Calculated properties

Within harmonic transition-state theory on r2SCAN+rVV10//rev-vdW-DF2, HCOOH* → COOH* + H* on Mo(110) precovered with 2.7 CH$_{2}$CHCH$_{2}$/nm² (slab area 1.12 × 10⁻¹⁴ cm² per cell) (remark: the same calculation in rev-vdW-DF2 missed its lab check on clean surfaces' barriers) is found to have a base-10 logarithm of the forward reaction rate constant in s⁻¹ at 200 °C of 13.0, a base-10 logarithm of the forward reaction rate constant in s⁻¹ at 300 °C of 13.1, a base-10 logarithm of the forward reaction rate constant in s⁻¹ at 400 °C of 13.1 and a log10 k$_{b}$ (s⁻¹ per site, unit coverages) at 300 °C of 3.8.
A substitutional Pd impurity at the C site in 4H-silicon carbide (P6$_{3}$mc, hexagonal) (2b site, CN = 4 (Si), d$_{avg}$ = 1.88 Å) was studied in r2SCAN with HSE06 band edges, where its maximum stable charge state equals 2 e and its lowest stable net charge equals 0.00 e.
Within HSE06 on r2SCAN geometries, an O atom (neighbours Ga at 2.03 Å (which has 5 O), Ga at 2.07 Å (5 O), In at 2.08 Å (5 O), In at 2.20 Å (6 O); 2.53 Å from the defect) at an O vacancy holding two H (charge +1; as two H on metals; the missing O was bonded to 3 In and 1 Zn; nearest metals Zn at 1.7 Å, In at 2.3 Å, In at 2.3 Å, In at 2.5 Å and Zn at 3.0 Å) in InGaZnO$_{4}$ with an amorphous structure (remark: a learned potential made the glass; the structure isn't a minimum in HSE06; this form is never the stable one in HSE06) is found to have a ¹⁷O isotropic hyperfine coupling constant of -12.0 MHz, a ¹⁷O hyperfine tensor eigenvalue closest to zero of -1.8 MHz, an intermediate-magnitude principal value of the ¹⁷O hyperfine tensor of -1.9 MHz and a principal ¹⁷O HFCC (largest in magnitude) of -32.3 MHz.
A substitutional vanadium impurity at the Zr site in zirconia (P4$_{2}$/nmc, tetragonal) was studied in HSE06 (remark: a charge may not be stable; this method missed its lab check), where its lowest stable net charge equals -3 e.
Within r2SCAN ΔSCF on r2SCAN+rVV10 geometries, a Cl atom (bonded to B, and to Al of the surface; Cl-B 2.08 Å, Cl-surface Al 2.25 Å) of intact adsorbed BCl3 on Al$_{2}$O$_{3}$ (amorphous, 7.2 surface F per nm²) (adsorption density 0.90 nm⁻²) (remark: not checked against measurements; one small patch, and a learned potential made the glass; the surface is metastable, as it has a lower form; partly dissociated, with a bond stretched by over 18%; at best metastable, as a reacted form is lower; a bond of the surface opens) is found to have a Cl 2p3/2 XPS chemical shift referenced to the Cl atom bonded to B in the free BCl$_{3}$ molecule of -0.69 eV, an initial-state component of the Cl 2p3/2 binding energy shift with respect to Cl bound to B in gaseous BCl$_{3}$ of 0.48 eV and a screening contribution to the Cl 2p3/2 binding energy shift with respect to Cl bound to B in gaseous BCl$_{3}$ of -1.17 eV.
A surface Ni atom (bonded to 4 Si, and to C of the adsorbate; 0.1 Å below the adsorbate-free surface's top heavy atom) beside intact adsorbed CF on clean NiSi(010) surface (indexed in Pnma with b as the shortest axis) (adsorption density 0.89 nm⁻²) was studied in r2SCAN ΔSCF on r2SCAN+rVV10 geometries (remark: its lab check passed, but had no case like this; the thin slab distorts; the surface is metastable, as it has a lower form; a bond of the surface opens), where its Ni 2p3/2 CLS relative to the substrate component equals -0.68 eV, its initial-state Ni 2p3/2 chemical shift referenced to the substrate signal equals -0.67 eV and its final-state contribution to the Ni 2p3/2 core-level shift relative to the substrate peak equals -0.01 eV.
Within RPBE on rescaled rev-vdW-DF2 geometries, Ag in place of one Co atom 0.7 Å below the Si-terminated CoSi2(111) surface (Ag relaxes off the site) (remark: the same calculation in rev-vdW-DF2 missed its lab check on pure metals; the thin clean slab is slightly more stable with its upper planes slid) is found to have a substitution energy ΔE$_{sub}$ (Ag source: solid Ag, Co sink: bulk ferromagnetic Co) of 1.55 eV and an energy change on moving the impurity to this site from an equivalent site 3.8 Å below the surface of -1.31 eV.
wurtzite GaN with 8.33% La on the cation sublattice (zero external stress, random alloy modelled by one Ga$_{44}$La$_{4}$N$_{48}$ SQS, no domain walls) was studied in r2SCAN (remark: not checked against measurements), where its stiffness matrix element C11 equals 302 GPa, its stiffness matrix element C12 equals 127 GPa, its stiffness matrix element C13 equals 101 GPa, its stiffness matrix element C33 equals 332 GPa and its stiffness matrix element C44 equals 80 GPa.
Within r2SCAN on HSE06 geometries, a silicon–oxygen divacancy ($\mathrm{Va_{Si}}$–$\mathrm{Va_{O}}$) in hafnium silicate (I4$_{1}$/amd, tetragonal) (Q = -3, S = 1/2, point group ~Cs) is found to have a total net spin on hafnium atoms of 0.66 electrons, a total net spin on oxygen atoms of 0.32 electrons and a total net spin on silicon atoms of 0.02 electrons.
An N atom (bonded to 2 C and Hf, and to Ru of the surface; one of 2 alike) of intact adsorbed Hf(NMe2)4 on Ru(0001) with one hcp-bound O atom per four top-layer Ru atoms (2×2 periodicity) (adsorption density 0.99 nm⁻²) was studied in RPBE ΔSCF on r2SCAN+rVV10 geometries (remark: not checked against measurements), where its ΔBE(N 1s) vs. N bonded to 2 C and Hf in Hf(NMe2)4(g) after adding Φ of the adsorbate-free surface equals -0.22 eV.
The initial uptake of tricarbonyl(trimethylenemethane)ruthenium after the inhibitor benzaldehyde (100 Pa; a full layer wherever it stays) on bare Ru(0001) versus methylated amorphous SiO$_{2}$ (SiOCH model) with 2.8 Si-CH$_{3}$ per nm² and 1.4 OH per nm² (precursor gas at 10 Pa) was studied in transition-state theory on optB88-vdW//r2SCAN+rVV10 (no better than guessing on published processes) (remark: r2SCAN+rVV10 missed its lab check on sticking probabilities; first steps on ideal surfaces, not a film's selectivity; one patch of a glass that a learned potential made; the limits are for a further step that takes 1 s or no time; the slab may have a lower form; this approach missed its lab check on selectivity; uptake on Ru(0001) may be too high; uptake on SiOCH is rough), where its lower bound on log10(r$_{uptake}$ on Ru(0001) / r$_{uptake}$ on SiOCH) at 250 °C equals -6.0, its lower bound on log10(r$_{uptake}$ on Ru(0001) / r$_{uptake}$ on SiOCH) at 350 °C equals -5.1, its upper bound of log_10(r_Ru(0001)/r_SiOCH), r = uptake rate, at 250 °C equals -4.3 and its upper bound of log_10(r_Ru(0001)/r_SiOCH), r = uptake rate, at 350 °C equals -1.6.
the fcc Cu(111) / Os2Al3-type Os2Al3(110) junction (listed from the bottom up, matched at 12:2 surface cells, strained by up to 2.3%, each crystal's close-packed rows turned from the last one's by 12°) was studied in PBEsol + Landauer transport (remark: the same calculation in r2SCAN missed its lab check on sharp joins of pure metals; an idealized interface), where its specific resistance (resistance × area) equals 2.41 fΩ m², its electron reflection coefficient R (mean), bottom Cu side incidence equals 76.0 %, its mean reflection probability, electrons incident from upper Os$_{2}$Al$_{3}$ equals 53.2 % and its areal Landauer conductance equals 0.2678 ×10¹⁵ S/m².
Interstitial Ru in monoclinic HfO2 (P21/c) (net spin 1 μB at charge +3 and 2 μB at charge +2) was studied in HISS (remark: the spin is unsure), where its total mass-weighted distortion ΔQ (+3/+2) equals 4.06 amu^½ Å and its largest shift in atomic position between the relaxed +3 and +2 charge states equals 0.48 Å.
the gas-phase reaction SiCl(NH2)3 → Si(NH2)3 + Cl was studied in PBE0-D3(BJ), where its Si-Cl internuclear distance to the outgoing ligand in the undissociated reactant equals 2.075 Å, its total WMBO to the leaving ligand equals 0.81, its relaxed force constant (1/compliance constant) of the scissile bond equals 248 N/m, its sum of Bader atomic charges over the leaving ligand in the reactant equals -0.80 e and its ΔE$_{elec}$ for dissociation into unrelaxed fragments equals 500 kJ/mol.
An F atom (in F5H5HfN3W; bonded to W and Hf) of the adsorbed product of the step Hf-N-H* + WF6 → Hf-N-WF5* + HF (earlier: HfCl4 binds at N-H and loses Cl as HCl, then NH3 replaces the grafted group's Cl with NH2, releasing HCl (three times)) on β-Si$_{3}$N$_{4}$(0001) surface with 6.0 NH$_{2}$ and 6.0 NH groups per nm² (adsorption density 0.67 nm⁻²) was studied in PBEsol ΔSCF on r2SCAN+rVV10 geometries (remark: not checked against measurements; the product may have lower forms), where its F 1s XPS chemical shift referenced to the F atom bonded to W in the free WF$_{6}$ molecule equals -4.47 eV.
Within ωB97X-D3(BJ), gaseous ScCl3(NH3)⁺ (doublet, cation of: amminetrichloroscandium) is found to have a zero-point energy of 1.149 eV, a lowest harmonic frequency of 38 cm^-1 and a harmonic wavenumber of the highest-frequency mode of 3542 cm^-1.
Molybdenum on the iridium sublattice at the γ$_{us}$ configuration for (111) slip by 1/6[11$\bar{2}$] in iridium (Fm$\bar{3}$m, cubic) was studied in r2SCAN, where its net atomic charge of Mo from Bader analysis, site nearest the fault plane equals 1.21 e, its nearest-neighbor distance of Mo on the site nearest the fault plane equals 2.667 Å, its molybdenum Bader net charge away from the fault (bulk-like site) equals 1.22 e, its d$_{NN}$(Mo) far from the fault equals 2.701 Å and its relaxation volume far from the fault equals 0.9 Å^3.
Within ωB97X-D3(BJ), the gas-phase reaction Si(CH3)3(N(CH3)2) + SiH(NH2)3 → SiH(CH3)3 + Si(NH2)3(N(CH3)2) (second reactant: a molecular model of a hydride on nitride; surface modeled: silicon nitride) is found to have a S(TS) − S(separated reactants) at 298 K and 1 bar on the singlet spin surface of -223.7 J/(mol K) and a zero-point vibrational energy contribution to the enthalpy of activation from separated reactants along the singlet path of 12.2 kJ/mol.
Ge-doped wurtzite Al$_{0.67}$Sc$_{0.33}$N with Ge on 12.5% of cation sites and charge-compensating vacancies on 4.17% of cation sites (cell and ions relaxed to zero stress, single Al$_{24}$Sc$_{16}$Ge$_{6}$N$_{48}$ SQS cell) was studied in HSE06 (remark: not checked against measurements), where its a-axis length equals 3.274 Å and its c lattice parameter equals 5.020 Å.
The initial uptake of SiH3(NSi2H6) with no inhibitor on bare TiN(100) substrate compared with an amorphous Si$_{3}$N$_{4}$ substrate exposing 4.3 NH$_{2}$ and 4.3 NH sites per nm² (precursor gas at 10 Pa) was studied in transition-state theory on rev-vdW-DF2//r2SCAN+rVV10 (no better than guessing on published processes) (remark: this method missed its lab check on sticking probabilities; first steps on ideal surfaces, not a film's selectivity; one patch of a glass that a learned potential made; the limits are for a further step that takes 1 s or no time; the slab has a lower form; this approach missed its lab check on selectivity; uptake on Si3N4 may be too low; uptake on TiN(100) may be too high), where its lower limit of log10 of the uptake rate on TiN(100) over that on Si$_{3}$N$_{4}$ at 250 °C equals 7.0, its lower limit of log10 of the uptake rate on TiN(100) over that on Si$_{3}$N$_{4}$ at 350 °C equals 5.6, its upper estimate of the log10 relative uptake rate, TiN (100) versus Si$_{3}$N$_{4}$, at 250 °C equals 9.0 and its upper estimate of the log10 relative uptake rate, TiN (100) versus Si$_{3}$N$_{4}$, at 350 °C equals 8.4.
the gas-phase ligand exchange ZrF4 + SiH2Cl2 → ZrClF3 + SiH2ClF was studied in ωB97X-D3(BJ), where its first reactant's reacting Zr–F bond length equals 1.90 Å, its Mayer bond order of the reacting Zr-F bond in the first reactant equals 0.92, its atomic charge of Zr in the first reactant from Hirshfeld population analysis equals 1.06 e, its d(Si–Cl) of the reacting bond in the second reactant equals 2.04 Å, its Mayer bond index for the Si-Cl bond that reacts in the second reactant equals 1.18 and its Hirshfeld charge of the silicon atom in the second reactant equals 0.35 e.
one O atom in Pd(100) (substitutional site, top surface layer) (O moves off-site on relaxation) was studied in RPBE on rescaled rev-vdW-DF2 geometries (remark: the same calculation in rev-vdW-DF2 missed its lab check on pure metals), where its substitutional formation energy E$_{f}$ (μ_O from gaseous H$_{2}$O minus H$_{2}$, μ_Pd from bulk solid Pd) equals 1.73 eV and its energy change on moving the impurity to this site from an equivalent site 3.9 Å below the surface equals -1.77 eV.
The reaction [C6H18NSi2]* + Ru(EtCp)2 → EtCp* + [C6H18NSi2]Ru(EtCp) (Ru(EtCp)2 = bis(ethylcyclopentadienyl)ruthenium) at a full inhibitor layer of hexamethyldisilazane (bound by SiMe3(NHSiMe3) → Si2C6H18N* + ½ H2; 1.7 per nm²) on pristine TiN(100) (supercell area 1.78 nm², p$_{gas}$ = 10 Pa) was studied in transition-state theory on rev-vdW-DF2//r2SCAN+rVV10 (remark: not checked against measurements; from a constrained structure, not a true saddle; its electronic state is in doubt; with estimated vibrations), where its lg(k/s⁻¹) for the reaction starting from the adsorbed state, 250 °C equals -46.9.
Ag solute at the Cu(111)∥bcc-Ta(110) CSL interface (areal solute density 1/0.78 nm⁻², commensurate 14:10 surface cells, θ = 10.2°, ε(Ta) = 3.1%, -2.7%) was studied in RPBE (remark: not checked against measurements; an idealized interface, with no sites tried inside the Ta), where its minimum segregation energy over all sites, relative to a substitutional site in bulk Cu (negative if bound) equals -0.23 eV.